DFT results

- C18H54B2P2Si4 (space group P-1, no. 2): r2SCAN+rVV10 C–H nearest-neighbor distance 1.09 Å, B–H nearest-neighbor distance 1.21 Å, C–P nearest-neighbor distance 1.81 Å, Si–C nearest-neighbor distance 1.87 Å